DFT results

## GaMg3 [Pm-3m, no. 221]
DFT-PBEsol results
electronic DOS in a window of about ±0.4 eV centered on the Fermi energy: 0.425 states/eV per atom